compound, symmetry, system, functional, remark, result
rhombohedral perovskite lanthanum aluminate, -, Fe_i, DD-RSH-CAM, a lower state may be missing; this method missed its lab check on levels, PL band width W(300 K) for hole capture by the +1 state 0.66 eV
tetragonal ordered In0.5Al0.5P, P-4m2, Ta_Al, DD-RSH-CAM, -, emission FWHM at 300 K for electron capture in charge state +1 0.21 eV
MgAl2O4 spinel, Fd-3m, Pt on Mg's site, HSE, -, emission FWHM at 300 K for electron capture in charge state +1 0.75 eV
tetragonal ordered AlSb0.5As0.5, P-4m2, "B_Sb, alloy with an ordered atomic arrangement", HSE, not converged with the cell's size; may be too deep, emission FWHM at 300 K for electron capture in charge state -1 0.34 eV
ordered Hf0.5Zr0.5O2, P21, "Pd_Hf, alloy with an ordered atomic arrangement", HSE, -, emission FWHM at 300 K for electron capture in charge state -1 0.69 eV
cubic ordered Ga0.75Al0.25P, P-43m, "O_P, alloy with an ordered atomic arrangement", HSE, a charge may not be stable; this method missed its lab check on levels, PL band width W(300 K) for hole capture by the 0 state 0.38 eV
triclinic ordered GeSe0.75S0.25, P-1, "Sn_Se, atomically ordered alloy, substitution at the 2i Wyckoff site, 3 neighbouring Ge atoms, average site–Ge distance 2.57 Å", DD-RSH-CAM, a charge may not be stable; a lower state may be missing, PL band width W(300 K) for hole capture by the -1 state 0.24 eV
tellurobismuthite (bismuth telluride), -, Ni_i, HSE, a lower state may be missing; a charge may not be stable; this method missed its lab check on levels, emission FWHM at 300 K for electron capture in charge state +2 0.21 eV
YAl3N4, Cm, "Ba on Y's site, an ordered alloy", DD-RSH-CAM, this method missed its lab check on levels, emission FWHM at 300 K for electron capture in charge state 0 0.58 eV
wurtzite CdS, P63mc, Pt on Cd's site, HSE, -, emission FWHM at 300 K for electron capture in charge state +1 0.34 eV
cubic boron nitride, -, Mn_B, DD-RSH-CAM, this method missed its lab check on levels, emission FWHM at 300 K for electron capture in charge state 0 0.67 eV
YAG garnet, -, Cr_i, DD-RSH-CAM, a lower state may be missing; this method missed its lab check on levels, PL band width W(300 K) for hole capture by the +2 state 0.92 eV